Simulation summary

Task: estimate the r2SCAN+U result for tetragonal Ca<sub>8</sub>NbMo<sub>7</sub>O<sub>32</sub> (P-4) (remark: the magnetic order is undecided).
Answer: magnetic moment per atom 0.02 Bohr magnetons per atom

Task: estimate the DFT (r2SCAN) result for tetragonal Lu<sub>2</sub>Al<sub>2</sub>S<sub>2</sub>F<sub>7</sub> (I4/mmm).
Answer: D<sub>calc</sub> 5.18 g cm⁻³, decomposition energy (negative if stable) 69 meV per atom, cohesive energy of the solid 5.56 eV atom⁻¹ and total density of states (TDOS) at E<sub>F</sub> 0.11 per eV per atom

Q: What does DFT (r2SCAN) give for monoclinic Ba<sub>4</sub>Ga<sub>2</sub>O<sub>7</sub> (P2<sub>1</sub>/c)?
A: The magnetic moment per atom is 0.00 Bohr magnetons per atom.

Task: estimate the r2SCAN+rVV10 result for cubic Cs<sub>4</sub>GeTe<sub>4</sub> (P-43n).
Answer: average volume per atom 48.3 A^3/atom

Q: What does DFT (r2SCAN) give for the (111) double perovskite Ca<sub>3</sub>TeO<sub>6</sub> surface?
A: The specific surface energy is 1.41 J m-2.

Task: estimate the DFT (r2SCAN) result for orthorhombic NbRuAu (Pmma) (remark: with spin-orbit coupling).
Answer: decomposition energy (negative if stable) 72 meV per atom

Q: What does DFT (r2SCAN) give for Ba4SrH4(CN2)3 (P4/mbm)?
A: The formation energy per atom is -0.83 eV atom⁻¹.

Task: estimate the DFT (LDA) result for rhombohedral ZnHfO<sub>3</sub> (R-3c) (compare: mixture).
Answer: volume in the local-density approximation 11.41 A^3/atom and LDA-calculated formation enthalpy ΔH<sub>f</sub> at 0 K -2.888 eV atom⁻¹

Q: What does DFT (r2SCAN) give for the (012) orthorhombic MnSi surface (Pnma)?
A: The work function φ is 4.12 eV.

Q: What does r2SCAN+rVV10 give for trigonal ScNbBi<sub>2</sub> (P-3m1)?
A: The formation energy per atom is -0.26 eV atom⁻¹.

Q: What does DFT (r2SCAN) give for rhombohedral Hf<sub>3</sub>Si<sub>2</sub>N<sub>6</sub> (R-3m)?
A: The D<sub>calc</sub> is 9.04 g cm⁻³, the decomposition energy (negative if stable) is 169 meV per atom, the cohesive energy of the solid is 6.67 eV atom⁻¹ and the total density of states (TDOS) at E<sub>F</sub> is 0.17 per eV per atom.

Task: estimate the DFT (r2SCAN) result for cubic ZrAuIn (F-43m).
Answer: average volume per atom 22.5 A^3/atom